First-principles data

At the DFT-r2SCAN level, neutral H in an interstitial position in tetragonal BaLaSb (I4/mmm, No. 139) (30-site supercell) shows a maximum host-atom displacement Δr_max of 0.059 Å. At the TM level, a neutral vacant O site (site 1 of 12) in monoclinic CdGa5Al5O16 (Cm, No. 8) (27-atom host supercell, chemical potentials taken from the elemental phases) (remark: doubtful: it includes the strain energy of another functional's geometry) shows a ΔEf of 3.72 eV. At the DFT-r2SCAN level, a neutral vacant In site in orthorhombic InAlBSb3 (Imm2, No. 44) (30-site supercell) shows a DOS near EF (about ±0.4 eV) of 0.190 states/eV per atom. At the rev-vdW-DF2 level, monoclinic Te4BiAs3Cl4 (Cm, No. 8) shows a computed band gap of 0.97 eV. According to optB88-vdW, neutral C in an interstitial position in orthorhombic ZrNiSi (Imm2, No. 44) (24-atom host supercell, chemical potentials taken from the elemental phases) (remark: doubtful: it includes the strain energy of another functional's geometry) has a ΔEf of 0.71 eV. According to DFT-PBEsol, a slab model of the (100) surface of CaZnGa3 (slab thickness of about 8 Å) has an a-axis length of 4.135 Å, a cell parameter along the b axis of 10.99 Å, a nearest-neighbor distance averaged over all atoms of 2.668 Å and a distance between the outermost atomic planes of 6.664 Å. According to rev-vdW-DF2, a trigonal Na2LiCoH6(11-20) slab (P-3m1, No. 164) (10.0 Å thick) (remark: doubtful: it includes the strain energy of another functional's geometry) has a surface energy σ of 0.48 J/m². According to HSE03, an orthorhombic Ca2ScO3(0 0 1) slab (Immm, No. 71) (14.8 Å thick) has a computed band gap of 0.00 eV. According to DFT-HSE06, an orthorhombic NbW4Mo(0 1 0) slab (Amm2, No. 38) (6.3 Å thick) (remark: doubtful: it includes the strain energy of another functional's geometry) has a surface energy σ of 4.12 J/m². At the DFT-r2SCAN level, a neutral vacant Be site (12-fold site) in rhombohedral Be17Ta2 (R-3m, No. 166) (38-site supercell) shows an average outward displacement of the defect's nearest neighbors of -0.006 Å and a maximum host-atom displacement Δr_max of 0.056 Å. At the DFT (LDA) level, a (110) film of Sr2MgZn (about 8 Å thick, with In for the outermost Mg) (remark: doubtful) shows a DOS near EF (about ±0.2 eV) of 0.951 states/eV per atom. At the CAM-B3LYP level, CaLi4AsP (P2/m) (remark: doubtful: it includes the strain energy of another functional's geometry) shows a mixing enthalpy with respect to R-3m CaLi4P2 and R-3m CaLi4As2 of 2.487 meV per atom.